Simulation summary

With r2SCAN+rVV10, we obtain for CuGa5Se8 (P-42m) a theoretical density of 5.29 g/cm3, an energy relative to the most stable decomposition products of 0 meV per atom and a cohesive energy of the solid of 3.58 eV per atom.